ScPt2 (Fddd), Ni substituting for Pt (next to 6 Pt and 6 Sc), 1 in 16 / HSE / substitution energy E_sub: 1.36 eV